slab model of the cubic HfO2 (100) surface (Fm-3m, free-standing, 6 cation layers), bare, held to its symmetry; r2SCAN+rVV10 (remark: not checked against measurements; keeps its phase only while its symmetry is held); surface stress along the cell's 5.04 Å edge (positive if tensile) -7.25 N/m; surface stress perpendicular to the cell's 5.04 Å edge (positive if tensile) -1.03 N/m; magnitude of the shear surface stress along the cell's 5.04 Å edge 0.00 N/m